DFT results

Within PBE+D3(BJ), ZnIn$_{2}$Se$_{4}$ (No. 39) is found to have a formation energy per atom of -0.56 eV/atom.
Within vdW-DF, Zn$_{2}$HgS$_{2}$Se (No. 156) (remark: without LO-TO splitting) is found to have a highest-frequency Γ mode without LO–TO splitting of 291 cm-1.
SnGeTe2 (C2/m) (R-3m order) was studied in hybrid DFT (HSE06), where its calculated band-gap energy equals 0.36 eV.
PbAl2HfO6 (P4/mmm) (at 6 GPa) was studied in GW (G0W0 from PBEsol), where its calculated band-gap energy equals 3.45 eV.